DFT results

Compound; Symmetry; System; Method; Remark; Result
diamond (C); -; Si_C–C_i, charge +1, C1 but nearly Cs symmetry, local vibrational mode: the 2nd highest of 3; DFT-r2SCAN; -; isotope shift of the harmonic wavenumber (¹³C in place of ¹²C at the defect's C) -29.0 cm-1
amorphous In-Ga oxide (In:Ga = 1:1); -; "O atom (bonded to 2 In and 1 Ga; 3.39 Å from the defect) at an O vacancy holding one H (charge +1; as H on metal; the missing O was bonded to 3 In and 1 Ga; nearest metals In at 2.0 Å, In at 2.1 Å, Ga at 2.4 Å, In at 2.6 Å and In at 3.8 Å)"; LAK on r²SCAN geometries; "such values missed their lab check; a learned potential made the glass"; quadrupole coupling C_Q of ¹⁷O 2.85 MHz
F-43m GaAs containing 3.4×10²⁰ cm⁻³ of Hg_Ga defects (1.56% of Ga sites); -; regularly spaced neutral dopants, constrained to the pristine r2SCAN cell, no SO coupling; DFT-r2SCAN; not checked against measurements; number of free holes per dopant 1
amorphous In-Ga oxide (In:Ga = 1:2); -; "O atom (bonded to 1 In and 2 Ga; 2.92 Å from the defect) at an O vacancy (charge 0; the missing O was bonded to 1 In and 2 Ga; nearest metals Ga at 1.6 Å, In at 1.7 Å, Ga at 1.9 Å, Ga at 3.0 Å and Ga at 3.4 Å)"; DFT-r2SCAN; "such values missed their lab check; a learned potential made the glass"; "quadrupole coupling C_Q of ¹⁷O 5.37 MHz; field-gradient asymmetry η 0.21"
wurtzite AlN with Mg on 16.7% of the cation sites and Hf on 16.7% of the cation sites; -; (0001) film at +3% biaxial strain, one quasi-random Al32Mg8Hf8N48 cell, uniform polarization reversal through the layered hexagonal structure; DFT-PBEsol; not checked against measurements; "switching barrier 60.1 meV per formula unit; energy of the reversed state relative to the start, with the dopants left in place -6.3 meV per formula unit; spontaneous polarization (half the charge switched along c) 91.7 μC/cm²"
the gas-phase ion-pair formation e⁻ + Cu(nacnac)(OH2) → Cu(OH2)⁻ (as loosely held pieces) + nacnac⁺ (rearranged) + e⁻; -; nacnac: N,N'-dimethyl-2,4-pentanediiminato; ωB97M-V//ωB97X-D3(BJ); not checked against measurements; thermochemical threshold energy at 0 K 6.71 eV
adsorbed N,N′-dimethylacetamidine on the Co/Si-terminated (110) facet of CoSi2; -; HMe-amd: N,N'-dimethylacetamidine; detailed balance with unit sticking on r²SCAN+rVV10//rev-vdW-DF2; the same calculation in rev-vdW-DF2 missed its lab check on binding energies; "log10 of the desorption rate constant in s⁻¹ (200 °C) -2.1; log10 of the desorption rate constant in s⁻¹ (300 °C) 1.7; log10 of the desorption rate constant in s⁻¹ (400 °C) 4.3"
amorphous InGaZnO4 with a surface OH density of 6.9 nm⁻²; -; "band of the rock of CH3 bonded to Sn (the higher in wavenumber of 2 such; 2 modes per cell) at the reacting site after the step O-SnMe3* + H2O → O-SnMe2(OH)* + CH4 (earlier: SnMe4 binds at O-H and loses Me as CH4), 1.2 nm² supercell"; r²SCAN+rVV10; "such values missed their lab check in r2SCAN+rVV10; one small patch, and a learned potential made the glass; the product may have lower forms"; "harmonic wavenumber of the band's lowest mode 800 cm-1; harmonic wavenumber of the band's highest mode 823 cm-1; harmonic wavenumber (as seen by a field normal to the surface) 805 cm-1; harmonic wavenumber (as seen by a field parallel to the surface) 820 cm-1"
gas-phase ligand exchange Ti(CH3)2Cp2 + SiH3N(CH3)2 → Ti(N(CH3)2)(CH3)Cp2 + SiH3CH3; -; -; ωB97X-D3(BJ); -; "Ti-C distance (reacting bond in the first reactant) 2.14 Å; Ti-C Mayer bond order (reacting bond in the first reactant) 1.11; Hirshfeld charge on the Ti in the first reactant 0.34 e; Si-N distance (reacting bond in the second reactant) 1.72 Å; Si-N Mayer bond order (reacting bond in the second reactant) 1.11; Hirshfeld charge on the Si in the second reactant 0.34 e"
amorphous In-Zn mixed oxide with a molar In-to-Zn ratio of 5:1; -; 12 Zn atoms, pristine structure from quench run 3; DFT-r2SCAN; "not checked against measurements; a learned potential made the glass"; "standard deviation over atoms of the initial-state Zn 1s shift 0.21 eV; lowest initial-state Zn 1s binding-energy shift (relative to their mean) -0.33 eV; highest initial-state Zn 1s binding-energy shift (relative to their mean) 0.49 eV"
amorphous In-Ga-Zn-O (In:Ga:Zn = 1:1:2); -; "H atom (of a hydroxyl; nearest O at 0.970 and 2.43 Å; its O has In at 2.18 Å (which has 6 O), In at 2.19 Å (6 O)) at interstitial H (charge +1; as a hydroxyl; nearest metals In at 2.7 Å, In at 2.8 Å, Zn at 2.9 Å, Zn at 2.9 Å and Ga at 3.1 Å)"; LAK on r²SCAN geometries; "such values missed their lab check, which had only other elements; a learned potential made the glass"; "quadrupole coupling C_Q of ²H 0.290 MHz; field-gradient asymmetry η 0.03"
monoclinic HfO2; -; Y_Hf–V_O, 3-fold Hf-coordinated O site, mean distance 2.08 Å, total magnetic moment 0 μB for q = -1 and 1 μB for q = -2; DFT-HSE06; "the pair isn't bound at some charges; such values missed their lab check"; "relaxation energy (charge -1, from the geometry of charge -2) 0.82 eV; Huang Rhys factor (charge -1, from the geometry of charge -2) 20; effective phonon energy (charge -1, along the -1/-2 configuration coordinate) 32 meV; effective phonon energy (charge -2, along the -1/-2 configuration coordinate) 31 meV"
bare wurtzite ZnO(10-10) surface; -; "surface Zn atom (bonded to H and 2 O; 0.3 Å above the adsorbate-free surface's top heavy atom) beside reacted SiH4 (split into SiH3 (on O) and H (on Zn)), θ = 0.75 nm⁻²"; r²SCAN ΔSCF on r²SCAN+rVV10 geometries; "its lab check passed, but had no case like this; its calibration, in a metal, may not carry over; other products may be lower"; core-level Zn 2p3/2 binding energy (from the vacuum level of the adsorbate-free surface, calibrated to one measured line) 1026.65 eV
Hf(N(CH3)2)2(Cp)* → Hf(N(CH3)2)2* + (Cp)* on the Hf/N-terminated HfN(100) surface; -; -; harmonic transition-state theory on rev-vdW-DF2; "this method missed its lab check on barriers; the barrier may be too low, as DFT didn't follow the whole path; a much lower path may exist; DFT didn't follow the whole path"; "log10 of the forward rate constant in s⁻¹ (200 °C) 1.3; log10 of the forward rate constant in s⁻¹ (300 °C) 3.3; log10 of the forward rate constant in s⁻¹ (400 °C) 4.8; log10 of the backward rate constant in s⁻¹ (300 °C, per site at unit coverages) 2.5"
bare α-Al2O3(1-102); -; "etch step *AlF2 + HF(g) → *AlF2-F + H (on 1 O), where F is shared with Al (HF splitting its H-F bond; once the site has reacted with 2 HF), 1.22 nm² cell"; HSE06-D3(BJ)//r²SCAN+rVV10; "not checked against measurements; a barrierless path may exist; a higher saddle may lie on the way; the saddle covers only a later part of the step"; "activation barrier (from the start of the path) -0.01 eV; transition-state energy (relative to the separated reactants) -1.76 eV; overall barrier (largest rise from any state to a later one) 0.00 eV"
the gas-phase protolysis B(CH3)3 + PH3 → CH3B(CH3)PH2 + CH4; -; -; transition-state theory with Eckart tunneling on ωB97M-V//ωB97X-D3(BJ); this method missed its lab check on rates; "log10 of the reaction probability per collision (100 °C, high-pressure limit) -22.1; log10 of the reaction probability per collision (200 °C, high-pressure limit) -18.4; log10 of the reaction probability per collision (300 °C, high-pressure limit) -16.0; log10 of the reaction probability per collision (400 °C, high-pressure limit) -14.3"
bulk W crystal; Im-3m; etch reaction W(s) + 2 CO(g) → W(CO)2(g); r²SCAN+rVV10; not checked against measurements; overall reaction energy per atom removed 4.47 eV
zinc-blende InP; F-43m; interstitial Al, charge +2, 1 unpaired electron, no free-carrier scattering, 1e20 defects/cm³; PBEsol (partly with r²SCAN force constants) + T-matrix and Boltzmann transport; "the same calculation in r2SCAN missed its lab check on dopants that give free carriers; the defect's scattering is probably a little low; leaves out scattering by the defect's spin or reorientation"; "reduction of the lattice thermal conductivity at 300 K 56 %; added thermal resistivity at 300 K 25 m K/kW"
stack of 6 MoS2 monolayers in AbA BcB AbA CaC AbA BcB order; -; stacking listed bottom to top, anions in uppercase; rev-vdW-DF2 with spin-orbit coupling; not checked against measurements; "share of the conduction band minimum on layer 5 from the bottom 20 %; share of the conduction band minimum on layer 6 from the bottom 4 %"
individual cobalt adatom on a two-monolayer pseudomorphic tantalum film on Mo(110); -; -; r²SCAN+rVV10; "functionals disagree on its spin; the added element's arrangement is assumed"; "distance to the nearest Ta atom (at the easiest hop's saddle) 2.45 Å; height above the clean surface's outermost atom (at the easiest hop's saddle) 1.95 Å; Bader charge (at the easiest hop's saddle) -0.33 e; magnitude of its Hirshfeld spin moment (at the easiest hop's saddle) 1.92 μB"
cuprite Cu2O; -; Cl_O–V_Cu, charge 0, atom: Cl with 3 Cu at 2.15 Å, part of the defect; PBEsol ΔSCF on r²SCAN geometries; such values missed their lab check, which had only other elements; core-level Cl 2p binding-energy shift (relative to Cl on O's site at charge +1) -1.49 eV
aqueous-phase scission of the indium–nitrogen bond in In(NH2)2(NH3)-NHIn(NH2)2(NH3) (a molecular model for InN) by HCl; -; 3 additional explicit water molecules, 1 M preassociated etchant, incoming ligand binds to the metal first; ωB97M-V/C-PCM//B3LYP-D4; "this method missed its lab check; the change with temperature is unreliable; the metal has fewer neighbors than in many solids, so may react far more easily than its film; the metal may hold too few waters; ωB97M-V's barriers on metals are below measured ones; forms with a further bridge, which can be much lower, were left out"; log10 of the Eyring rate per bond in s⁻¹ (80 °C, 1 mol/L of preassociated etchant) 2.4
wurtzite CaO with 2 Zn for Ca in 16 formula units; -; one quasi-random cell, stress-free; DFT (LDA); "not checked against measurements; the wurtzite cell's phonons weren't tested"; energy relative to the rock-salt phase 168.5 meV per formula unit
Zr at the (21-31) twin boundary in hcp Ru; -; substituting for Ru 2.4 Å from the boundary plane, one solute atom per 0.93 nm²; DFT-r2SCAN; this method missed its lab check; segregation energy from a substitutional site in bulk Ru (negative if bound) -0.76 eV
CH3CH2CH2CH adsorbed on Ir(100); -; -; rev-vdW-DF2; -; "net Bader charge on the adsorbate -0.13 e; work function change on adsorption (one adsorbate per 1.19 nm²) -0.48 eV; highest harmonic wavenumber of the adsorbate 3012 cm-1"
amorphous In-Ga-Zn-O (In:Ga:Zn = 1:1:4); -; O atom (of those within 4 Å) whose 1s level changes most at an O vacancy (charge 0); LAK with a full core hole on r²SCAN geometries; "such values missed their lab check; a learned potential made the glass; some sites may ionize in a larger cell; some sites include a lasting rearrangement of the glass"; "shift of the onset of the O K-edge absorption (relative to the same atom without the defect, highest of 25 sites) 0.84 eV; scatter (1σ) of the shift of the onset of the O K-edge absorption (over 25 sites) 0.32 eV; shift of the onset of the O K-edge absorption (relative to the same atom without the defect, mean over the 5 sites where it's bonded to 1 Ga and 3 Zn) -0.18 eV; shift of the onset of the O K-edge absorption (relative to the same atom without the defect, mean over the 3 sites where it's bonded to 2 In and 2 Zn) -0.11 eV; shift of the onset of the O K-edge absorption (relative to the same atom without the defect, mean over the 3 sites where it's bonded to 1 In, 1 Ga and 2 Zn) -0.22 eV; shift of the onset of the O K-edge absorption (relative to the same atom without the defect, mean over the 5 sites where it's bonded to 4 Zn) -0.31 eV"
otherwise unpassivated AlSb(110) surface; -; reaction C2H5* + H* → C2H6(g) (recombinative desorption) at two bonded surface atoms (Al-C2H5 and Sb-H), surface cell area 1.61 nm²; transition-state theory on RPBE//r²SCAN+rVV10; r2SCAN+rVV10 missed its lab check on barriers; "log10 of the rate constant of crossing the barrier in s⁻¹ (400 °C) 4.6; log10 of the rate constant of crossing the barrier in s⁻¹ (550 °C) 6.1; log10 of the rate constant of crossing the barrier in s⁻¹ (700 °C) 7.1"
HfZrO4; Pc; Cr on Hf's site, polar orthorhombic phase, Hf and Zr in alternate (001) planes, charge +1, spin 1/2, about C1 symmetry, nucleus: O with 2 Zr at 2.12 to 2.39 Å, 1 Cr at 2.13 Å and 1 Hf at 2.26 Å, 2.13 Å from the atom with the most spin; r²SCAN on HSE06 geometries; may be spin-contaminated; "quadrupole coupling eQVzz/h of ¹⁷O -2.28 MHz; net spin on the atom (in its Voronoi cell) 0.004 electrons"
a Si vacancy near the interface of SiO2 on Si0.75Ge0.25(110) strained to Si; -; 2.9 Å into the Si0.75Ge0.25 from interface 1; DFT-HSE06; "one site in one model; shallow levels aren't counted; includes a wider rearrangement of the stack; its rebonding leaves an atom further out short of a bond"; "stable charge with the Fermi level at the VBM of Si0.75Ge0.25 0.00 e; stable charge with the Fermi level at the CBM of Si0.75Ge0.25 -2 e"
bixbyite In2O3; #206; Ga_In–N_O, charge 0, spin 1/2, on the In site with 6 O at a mean 2.19 Å, about C1 symmetry, nucleus: In with 5 O at 2.15 to 2.23 Å and 1 N at 2.18 Å, 2.18 Å from the atom with the most spin; r²SCAN on HSE06 geometries; -; net spin on the atom (in its Voronoi cell) -0.008 electrons
bare anatase TiO2(101); -; etch step NF3(g) → F (on 1 Ti) + F (on 2 Ti) + NF (on 1 O), which frees NOF, with the surface's Ti-O and Ti-O parted (NF3 breaking its N-F bond), 1.16 nm² cell; transition-state theory on HSE06-D3(BJ)//r²SCAN+rVV10; not checked against measurements; "log10 of the rate of crossing the barrier in s⁻¹ (from the gas at 1 Torr, per free site, 25 °C) -11.4; log10 of the rate of crossing the barrier in s⁻¹ (from the gas at 1 Torr, per free site, 250 °C) -5.8; log10 of the rate of crossing the barrier in s⁻¹ (from the gas at 1 Torr, per free site, 600 °C) -2.6; log10 of the rate constant of crossing the barrier in s⁻¹ (from the adsorbed state, 25 °C) -5.4; log10 of the rate constant of crossing the barrier in s⁻¹ (from the adsorbed state, 250 °C) 2.2; log10 of the rate constant of crossing the barrier in s⁻¹ (from the adsorbed state, 600 °C) 6.3"
monoclinic ZrO2; #14; Si_Zr–Y_Zr, charge 0, spin 1/2, about C1 symmetry, nucleus: O with 3 Zr at 2.10 to 2.22 Å and 1 O at 2.18 Å, 2.18 Å from the atom with the most spin; DFT-HSE06; a lower, rearranged state exists; net p spin on the atom (in its PAW sphere) 0.303 electrons